First-principles data

[transition-state theory on optB88-vdW//r2SCAN+rVV10 (no better than guessing on published processes)] bare TiN(100) versus amorphous SiO₂ with 4.1 OH per nm², initial uptake of bis(ethylbenzene)molybdenum after the inhibitor trimethoxy(propyl)silane (100 Pa; a layer with a one-molecule gap in each cell wherever it stays), precursor partial pressure 10 Pa (remark: r2SCAN+rVV10 missed its lab check on sticking probabilities; first steps on ideal surfaces, not a film's selectivity; one patch of a glass that a learned potential made; the limits are for a further step that takes 1 s or no time; the slab has a lower form; this approach missed its lab check on selectivity; uptake on SiO2 is rough; uptake on TiN(100) may be too high): lower limit of log10 of the uptake rate on TiN(100) over that on SiO2 (150 °C) = -6.6, lower limit of log10 of the uptake rate on TiN(100) over that on SiO2 (250 °C) = 6.1, lower limit of log10 of the uptake rate on TiN(100) over that on SiO2 (350 °C) = 5.1, upper limit of log10 of the uptake rate on TiN(100) over that on SiO2 (150 °C) = -3.4, upper limit of log10 of the uptake rate on TiN(100) over that on SiO2 (250 °C) = 14.9, upper limit of log10 of the uptake rate on TiN(100) over that on SiO2 (350 °C) = 14.8